According to r2SCAN+rVV10, CsLa2PS2 (R-3m) has a magnetization M of 0.0 μB per atom.
At the DFT (r2SCAN) level, Mg9Ir2Te59O130 (P1) shows a mass density of 5.91 g/cm^3, a formation energy with respect to competing phases of 17 meV/atom and a cohesive energy per atom of 3.90 eV per atom.
According to r2SCANh, Bi12In19GaO48 (C2) (no spin) has a formation energy per atom of -1.5 eV per atom.
At the DFT (r2SCAN) level, Lu2Ni2I (P63/mmc) shows a mass density of 8.90 g/cm^3, a formation energy with respect to competing phases of 82 meV/atom, a cohesive energy per atom of 4.51 eV per atom and a N(E_F) of 0.74 per eV per atom.